| Crystal | Space group | System | Theory | Result |
|---|---|---|---|---|
| kotulskite (palladium monotelluride) | - | biaxial ε∥ = -2.4%, (10-10) plane | PET-MAD-S 1.6 (machine-learned potential) | energy relative to the unstrained cell 7.786 meV/atom; mean in-plane stress, positive in tension -2.385 GPa |
| 15R-zinc sulfide | R3m | uniaxially strained by +1.2% along [11-20] | PBEsol | energy relative to the unstrained cell 0.799 meV/atom; uniaxial stress, positive in tension 1.107 GPa |
| LiNbO3-type ZnSnO3 | R3c | +4.5% uniaxial strain along [1-100] | LDA | energy relative to the unstrained cell 15.10 meV/atom; uniaxial stress, positive in tension 9.785 GPa |
| wurtzite cadmium selenide | P63mc | biaxial ε∥ = -1%, (10-10) plane | vdW-DF | energy relative to the unstrained cell 1.101 meV/atom; mean in-plane stress, positive in tension -0.520 GPa |
| CuSi2P3 | Imm2 | -3% biaxial strain in the (100) plane | PET-OMAD-S (machine-learned potential) | energy relative to the unstrained cell 16.91 meV/atom; mean in-plane stress, positive in tension -5.221 GPa |
| orthorhombic copper germanium selenide | - | biaxial ε∥ = +0.5%, (001) plane | PET-MAD-S 1.6 (machine-learned potential) | energy relative to the unstrained cell 0.226 meV/atom; mean in-plane stress, positive in tension 0.333 GPa |
| CoPd3 | P4/mmm | +1% biaxial strain in the (001) plane | CHGNet 0.3.0 (machine-learned potential) | energy relative to the unstrained cell 0.708 meV/atom; mean in-plane stress, positive in tension 0.723 GPa |
| As4 Cs1 Mg3 Rb1 Si1 | P2 | +4.5% [010]/[100] shear strain | r²SCAN | energy relative to the unstrained cell 4.847 meV/atom; shear stress 1.234 GPa |